DFT results

r2SCAN run on m-hafnium dioxide, C–Cu defect pair (C_O–Cu_i) (remark: C_O–Cu_i(+7) may not be converged; the host may rearrange around C_O(+6); C_O(+6) may not be converged; a level of C_O–Cu_i may be missing) finished: pairing energy (C_O (q = +6) + Cu_i (q = +1) -> (C_O-Cu_i) (q = +7), positive means attraction) = -0.23 eV
HSE06 run on monoclinic ZrO2 (space group P21/c), Ta on Zr's site next to Y on Zr's site (remark: the host may rearrange around Y_Zr(+1)) finished: pairing energy (Fermi level at the host's own trapped hole's level, positive means attraction) = -0.02 eV
r2SCAN run on alpha-aluminium oxide, Ca–Zn defect pair (Ca_Al–Zn_Al) (remark: the host may rearrange around Ca_Al–Zn_Al(+2)) finished: pairing energy (Ca_Al (q = +1) + Zn_Al (q = +1) -> (Ca_Al-Zn_Al) (q = +2), positive means attraction) = -0.03 eV
r2SCAN run on low quartz (silicon(IV) oxide), C–O defect pair (C_Si–O_i) (remark: C_Si–O_i(-2) is lower with its parts further apart) finished: pairing energy (C_Si (q = 0) + O_i (q = -2) -> (C_Si-O_i) (q = -2), positive means attraction) = 0.30 eV